First-principles data

When BeCTeTi (R3m, no. 160) is calculated with PBEsol, the electronic density of states near the Fermi level (within about 0.4 eV) is 0.595 states/eV per atom. We ran rev-vdW-DF2 on As2Nb3V3 (R32, no. 155) and found that its electronic density of states near the Fermi level (within about 0.4 eV) is 0.662 states/eV per atom. When MoSe4V (P-6m2, no. 187) is calculated with PBE+D3(BJ), the electronic density of states near the Fermi level (within about 0.4 eV) is 0.291 states/eV per atom, the spin polarisation near the Fermi level is -19.57 % and the maximum atom-resolved spin moment is 0.834 Bohr magnetons. We ran PBEsol on cubic Laves phase HfZn2 (remark: doubtful) and found that its electronic density of states near the Fermi level (within about 0.4 eV) is 0.883 states/eV per atom. We ran LAK on an Ag atom occupying an Au lattice site in AuPd (R-3m, no. 166) (substitution level 1/16) (remark: doubtful) and found that its electronic density of states near the Fermi level (within about 0.4 eV) is 0.571 states/eV per atom. When a neutral vacant Si site (site 3 of 4) in Pt3Si4Ti (Pm, no. 6) (simulation box of 32 atoms) is calculated with rev-vdW-DF2, the electronic density of states near the Fermi level (within about 0.4 eV) is 0.519 states/eV per atom. When a neutral Hf vacancy in HfNbS4 (P-3m1) (24-atom cell) is calculated with LDA, the electronic density of states near the Fermi level (within about 0.4 eV) is 0.676 states/eV per atom. We ran PBEsol on a Ta atom occupying a Zr lattice site in rock-salt zirconium carbide (6.25% Ta substitution) and found that its electronic density of states near the Fermi level (within about 0.4 eV) is 0.171 states/eV per atom.